crystal  case  method  remark  result
oxygen vacancy in Ru(0001)/a-Al2O3/Ru(0001) stack  in a-Al2O3, 5.4 Å from the outermost atomic plane of the electrode at interface 1, coordinated by 3 Al, 10.5×10¹³ cm⁻²  LAK  one site in one model; only metastable here; another charge is nearly as low  charge state at the electrode's Fermi level 0.00 e; number of Bader electrons that the electrode gains from the defect 0.01
oxygen vacancy in a TiN(001)/m-HfO2(010)/TiN(001) electrode stack  N = 9.4×10¹³ cm⁻², m-HfO2 site coordinated to 3 Hf, 9.9 Å from the electrode's outermost plane at interface 2  LAK  one site in one model  charge state at the electrode's Fermi level 0.00 e; number of Bader electrons that the electrode gains from the defect -0.01
O site occupied by N in a stack of amorphous Ta2O5 between two TiN(001) contacts with an extra 5.2 O per nm²  in a-Ta2O5, 9.9 Å from the outermost atomic plane of the electrode at interface 1, coordinated by 2 Ta, 8.6×10¹³ cm⁻²  LAK  one site in one model  charge state at the electrode's Fermi level -1 e; number of Bader electrons that the electrode gains from the defect -0.31; Bader charge of the N atom -1.46 e
V_O defect in the Ti3AlC(001)–a-HfO2–Ti3AlC(001) sandwich  in a-HfO2, 5.3 Å from the outermost atomic plane of the electrode at interface 2, coordinated by 4 Hf, 7.2×10¹³ cm⁻²  HSE06 hybrid DFT  one site in one model; run without spin  charge state at the electrode's Fermi level 0.00 e; number of Bader electrons that the electrode gains from the defect 0.01; shortest distance across the vacancy, Hf-Hf 3.29 Å
interstitial H atom in a symmetric Mo(110)/amorphous Al2O3/Mo(110) structure  9.0 Å from the electrode's outer plane at interface 2, in the amorphous Al2O3, 8.9×10¹³ per cm²  LAK  one site in one model  charge state at the electrode's Fermi level 1 e
Al on Zr's site in a stack of monoclinic ZrO2(010) between TiN(001) electrodes with 5.5 more O per nm²  N = 9.2×10¹³ cm⁻², m-ZrO2 site coordinated to 7 O, 10.8 Å from the electrode's outermost plane at interface 1  r2SCAN meta-GGA  one site in one model  charge state at the electrode's Fermi level -1 e; number of Bader electrons that the electrode gains from the defect -0.36; Bader charge of the Al atom 2.60 e; length of the Al atom's shortest bond, to O 1.86 Å
N on O's site in a stack of amorphous Al2O3 between TiN(001) electrodes  8.1 Å from the electrode's outer plane at interface 1, in the amorphous Al2O3, at a site bonded to 3 Al, 8.6×10¹³ per cm²  LAK  one site in one model  charge state at the electrode's Fermi level -1 e; number of Bader electrons that the electrode gains from the defect -0.62; Bader charge of the N atom -2.43 e
O vacancy in a stack of orthorhombic Hf0.5Zr0.5O2 between W(001) electrodes with 6.0 more O per nm²  in o-Hf0.5Zr0.5O2, 7.1 Å from the electrode surface plane at interface 1, 1 Hf + 2 Zr site coordination, areal density 7.5×10¹³ cm⁻²  HSE06 hybrid DFT  one site in one model; only metastable here; another charge is nearly as low  charge state at the electrode's Fermi level 1 e; number of Bader electrons that the electrode gains from the defect 0.40; shortest distance across the vacancy, Hf-Zr 3.61 Å
Al_Hf in the Mo(110)/m-HfO2(010)/Mo(110) stack  N = 9.4×10¹³ cm⁻², m-HfO2 site coordinated to 7 O, 10.4 Å from the electrode's outermost plane at interface 1  LAK  one site in one model  charge state at the electrode's Fermi level -1 e; number of Bader electrons that the electrode gains from the defect -0.24; Bader charge of the Al atom 2.60 e
interstitial H in a stack of orthorhombic Hf0.5Zr0.5O2 between TiN(111) electrodes with 5.6 more O per nm²  5.6 Å from the electrode's outer plane at interface 1, in the orthorhombic Hf0.5Zr0.5O2, 6.3×10¹³ per cm²  r2SCAN meta-GGA  one site in one model; the oxide holds a little charge at the Fermi level  charge state at the electrode's Fermi level -1 e
interstitial O in a stack of amorphous HfO2 and amorphous SiO2 between TiN(001) electrodes with 1.7 more O per nm²  10.5 Å from the electrode's outer plane at interface 1 (with the amorphous HfO2) and 1.7 Å from the boundary between the oxides, in the amorphous HfO2, 8.6×10¹³ per cm²  LAK  one site in one model; the defect moves or rebonds away from this site; the charge is unsure  charge state at the electrode's Fermi level -2 e
oxygen vacancy in Ru(0001)/a-HfO2/Ru(0001) stack  in a-HfO2, 7.3 Å from the outermost atomic plane of the electrode at interface 2, coordinated by 4 Hf, 10.5×10¹³ cm⁻²  HSE06 hybrid DFT  one site in one model; includes another atom's leaving its site; run without spin  charge state at the electrode's Fermi level 2 e; number of Bader electrons that the electrode gains from the defect 0.79; shortest distance across the vacancy, Hf-Hf 3.69 Å